{"formula": "Al₂CO (aluminum monoxycarbide)", "sg": "P6̄m2", "case": "6 GPa", "xc": "PBE0@PBE", "computed electronic band gap [eV]": 3.82}
{"formula": "GeSi₃", "sg": "P3m1", "case": "uniaxial strain ε = -0.8% along [0001]", "xc": "PBE", "mean transverse normal strain [%]": 0.111}